Calculated properties

compound; space group; system; method; remark; lowest resonant phonon-scattering frequency, sharp or broad, from the scattering phase shifts [THz]
beta-carborundum; -; silver dopant on a silicon site, neutral charge state, spin magnetic moment 3 μB; r2SCAN + T-matrix; "not checked against measurements; leaves out scattering by the defect's spin or reorientation"; 3.8
alpha-aluminum(III) oxide; R-3c; phosphorus dopant on an oxygen site, neutral charge state with 1 unpaired electron; PBEsol (partly with r2SCAN force constants) + T-matrix; "not checked against measurements; leaves out scattering by the defect's spin or reorientation"; 4.6